The recoil ejection of MoCl2 from the surface of initially clean Mo(110) with 7.2 Cl atoms added per nm² (outward normal recoil on the MoCl2 moiety as a whole, bridging ligands shared with neighbours included, surface coordination 10 Mo-Mo/4 Cl-Mo, Mo 1.90 Å down from the highest atom, 0.84 nm² surface cell, 0 K, 9.827 eV, one trajectory) was studied in r²SCAN molecular dynamics, where its maximum restoring force on MoCl2 equals 4.79 eV/Å, its vertical displacement of MoCl2 at maximum force equals 1.01 Å, its ejection angle from the surface normal as the MoCl2 clears the surface equals 34 °, its lateral kinetic energy of MoCl2 as it clears the surface equals 0.16 eV, its internal kinetic energy E_kin,int of MoCl2 on clearing the surface equals 0.14 eV and its E_kin of the slab at the instant the ejected MoCl2 clears the surface equals 0.70 eV.